Simulation summary

Calculations on a vacancy of O next to interstitial H in α-Al2O3 (R-3c) (charge +1) with r2SCAN (remark: the H fills the vacancy) yield a Bader charge of Al (mean over 2 atoms 1.9 Å from the defect's centre) of 2.49 e, a Bader charge of Al (mean over 2 atoms 2.1 Å from the defect's centre) of 2.50 e, a Bader charge of O (mean over 2 atoms 2.5 Å from the defect's centre) of -1.68 e, a Bader charge of O (mean over 2 atoms 2.6 Å from the defect's centre) of -1.68 e, a Bader charge of O (mean over 4 atoms 2.7 Å from the defect's centre) of -1.67 e and a Bader charge of O (mean over 3 atoms 2.8 Å from the defect's centre) of -1.67 e.